Calculated properties

We ran ωB97M-V/SMD//B3LYP-D4 on the aqueous cleavage of the Si-O bond of Si(CH=CH2)(CH3)2-OSiH3 (a cluster model of a silylated oxide or low-k film) by acid hydrolysis with H3O⁺ (3 further explicit waters, etchant at 1 mol/L, direct path with no adduct) (remark: this method missed its lab check; the change with temperature is unreliable; probably too high, as the hydronium must stay beside the bond) and found that its Gibbs energy barrier at 80 °C (largest rise from the reactants or any minimum reached first) is 99.9 kJ/mol, its log10 of the Eyring rate per bond in s⁻¹ (80 °C, 1 mol/L of etchant) is -1.9, its Gibbs energy barrier at 160 °C (largest rise from the reactants or any minimum reached first) is 112.2 kJ/mol and its log10 of the Eyring rate per bond in s⁻¹ (160 °C, 1 mol/L of etchant) is -0.6.
We ran ωB97M-V/SMD//B3LYP-D4 on the aqueous oxidation of the Ge-Ge bond of Ge(OGeH3)2(GeH3)-GeH3 (a cluster model of germanium under its native oxide) by peracetic acid (multistep oxidation in 1 M etchant with 3 extra explicit solvent waters) (remark: this method missed its lab check; the change with temperature is unreliable; probably too high, as this functional overestimates saddles with a long O-O bond; ωB97M-V's barriers for Ge and SiGe are far above those from measured etch rates) and found that its Gibbs energy barrier at 80 °C (largest rise from the reactants or any minimum reached first) is 108.0 kJ/mol and its log10 of the Eyring rate per bond in s⁻¹ (80 °C, 1 mol/L of etchant) is -3.1.
When the aqueous-phase hydrolysis of the Ge-Si linkage by water in the GeH$_{2}$F-SiH$_{3}$ cluster representing SiGe (in neat water with 3 additional explicit waters, direct route without adduct formation) is calculated with ωB97M-V/SMD//B3LYP-D4 (remark: this method missed its lab check; the change with temperature is unreliable; ωB97M-V's barriers for Ge and SiGe are far above those from measured etch rates), the Gibbs energy barrier at 80 °C (largest rise from the reactants or any minimum reached first) is 174.2 kJ/mol, the log10 of the Eyring rate per bond in s⁻¹ (80 °C, in pure water) is -12.9, the Gibbs energy barrier at 160 °C (largest rise from the reactants or any minimum reached first) is 186.3 kJ/mol and the log10 of the Eyring rate per bond in s⁻¹ (160 °C, in pure water) is -9.5.
When SiH$_{2}$(GeH$_{3}$)-H + H$_{2}$O$_{2}$ + HCl in water, oxidation at the Si-H bond (cluster model of SiGe) (microsolvated by 3 additional waters, 1 M etchant with its components preassociated, oxidation in a single step) is calculated with ωB97M-V/SMD//B3LYP-D4 (remark: this method missed its lab check; the change with temperature is unreliable; probably too high, as this functional overestimates saddles with a long O-O bond), the Gibbs energy barrier at 80 °C (largest rise from the reactants or any minimum reached first) is 151.6 kJ/mol and the log10 of the Eyring rate per bond in s⁻¹ (80 °C, 1 mol/L of preassociated etchant) is -9.6.